| Crystal | System | Functional | Remark | Initial-state gallium 1s core-electron binding energy minus its mean value in the film without defects [eV] |
|---|---|---|---|---|
| InGaZnO<sub>4</sub> in the amorphous state | Ga atom (neighbours O at 1.82, 1.84, 1.86 and 1.92 Å; nearest metal Ga at 2.82 Å), defect-free, melt-quenched sample 3 | r2SCAN meta-GGA | not checked against measurements; a learned potential made the glass | -0.26 |